First-principles data

According to DD-r2SCANH, trigonal Mg₂ZnO₃ (P-3m1) has a calculated band gap of 6.34 eV.

At the PBEsol level, orthorhombic Sc₃Cu₄Si₄ (Immm) shows a density of states within about 0.4 eV of the Fermi level of 0.264 states/eV per atom.

According to PET-MAD-S 1.6 (machine-learned potential), 2H-tantalum ditelluride (remark: doubtful: it includes the strain energy of another functional's geometry) has an energy of formation of -0.41 eV/atom.

According to HSE12s, C2H12Ga2N2 (P21/c) (at 2 GPa) has a calculated band gap of 5.96 eV.

At the r2SCAN level, trigonal PbCdZnSe₃ (P3m1) shows a calculated band gap of 1.28 eV.

At the HSE06 level, monoclinic Ag₂HgSnSe₃Te (Cm) shows a calculated smallest direct gap of 0.375 eV and a hole mass (harmonic mean over directions) of 0.144 m_e.

At the r2SCAN level, hexagonal ZrPo (P6₃/mmc) (remark: without LO-TO splitting) shows a top optical phonon of 167 cm-1.

According to MACE-MPA-0 (machine-learned potential), rhombohedral Mg₄Ge₃Se₅Te₂ (R3m) has a volume of 23.4 Å³/atom.